Ga4NP2As (space group No. 115)
functional: SCAN0
theoretical E_g: 1.87 eV